First-principles data

| Compound | Case | Method | Breaking N-H bond distance at the TS [Å] | Transition-state imaginary-mode wavenumber with immobile slab atoms, sign dropped [1/cm] | net Bader charge of the adsorbate at the transition state [e] | ZPE correction to the forward barrier [eV] |
|---|---|---|---|---|---|---|
| the reaction N2H4* → NH2NH* + H* on Ir(111) precovered with 2.9 CH2CHCH2 per nm² | 1.03 nm² cell | rev-vdW-DF2 | 1.42 | 1132 | 0.01 | -0.20 |